Simulation summary

- capacitor at V = 0 (film: wurtzite Al0.67Sc0.33N (0001), both electrodes: TiN (111) with Ti termination), 8 cation planes thick, ordered alloy with zigzag chains of the rarer cation, rock-salt TiN strained to fit the film, single domain, with 1/3 F added for each outermost cation at its top interface, polarized toward the top interface, at the interface that the polarization points toward: r2SCAN+rVV10 (remark: not checked against measurements; the electrode is strained by up to 5.6%) interfacial F–Ti contact density (F in the film, Ti in the electrode) 10.9 per nm², minimum distance between F in the film and Ti in the electrode 2.14 Å, average F(film)–Ti(electrode) bond length 2.15 Å, interfacial Sc–Ti contact density (Sc in the film, Ti in the electrode) 3.6 per nm², minimum distance between Sc in the film and Ti in the electrode 2.95 Å, average Sc(film)–Ti(electrode) bond length 2.95 Å